Calculated properties

| Compound | Space group | System | Functional | Remark | net spin moment [μB per atom] |
|---|---|---|---|---|---|
| Co2 Mn3 Ni1 | P-3m1 | - | DFT-LDA | - | 2.0 |
| Se2 V1 | - | sheet, -1% uniaxial strain along a shortest lattice vector | GGA-PBE | not the ground state; doubtful | 0.2 |